First-principles data

Within ωB97X-D3(BJ), gaseous GeF3(NH2) (name: aminotrifluorogermane) is found to have a Hirshfeld charge q(Ge) of 0.69 e, a Hirshfeld partial charge on each fluorine atom of -0.22 e and a Hirshfeld fragment charge of the amide (NH2) ligand of -0.03 e.
A Ga atom (bonded to 4 O; 3.09 Å from the defect) at interstitial H (charge -1; as H on metal; nearest metals Ga at 1.6 Å, Zn at 1.9 Å, Zn at 2.6 Å, Ga at 2.7 Å and Ga at 3.1 Å) in amorphous In-Ga-Zn-O (In:Ga:Zn = 1:3:6) was studied in DFT (r2SCAN) (remark: not checked against measurements; a learned potential made the glass; usually not the lowest form at this charge; without the cell's charged background, about 0.2 eV higher per unit of positive charge; with the core hole its sign may differ), where its Ga 1s BE shift (initial state only) vs. mean Ga BE of the defect-free film equals -0.56 eV and its initial-state Ga 1s core-level shift (CLS) from the same atom's binding energy in the pristine structure equals -0.26 eV.
Within TASK, an O vacancy near the interface of SiO2 on Si(001) under 1.5% biaxial tension (2-coordinated site (all Si) in amorphous SiO₂, 2.7 Å away from interface 1) (remark: one site in one model; one charge is only metastable; the same calculation in HSE06 missed its lab check) is found to have an Et − Ev (+1/0), Si of -3.65 eV.
a free-standing (101) slab of polar orthorhombic (Pca21) Hf₀.₅Zr₀.₅O₂ with 4 cation layers (c-axis polarization, alternating hafnium and zirconium planes, uncovered surfaces) was studied in r²SCAN+rVV10 (remark: not checked against measurements; includes the effect of the field from its faces' net charge), where its surface excess energy per unit area relative to the parent crystal, averaged over both sides equals 2.073 J m-2 and its ΔE vs. bulk monoclinic (P21/c) equals 1229.3 meV per cation.